{"formula": "As1 Pt6 S11", "sg": "P2/m, #10", "xc": "r²SCAN", "bulk modulus [GPa]": 51}
{"formula": "Bi4 Nd4 O6 Sr2 Te1 Y2", "sg": "I4/mmm, #139", "xc": "r²SCAN", "energy of formation [eV per atom]": -2.54}